DFT results

* clinopyroxene CaCoO₆Si₂: PBEsol smallest first-neighbour distance of calcium 2.318 Å, maximum distance from Ca to its first-shell neighbors 2.661 Å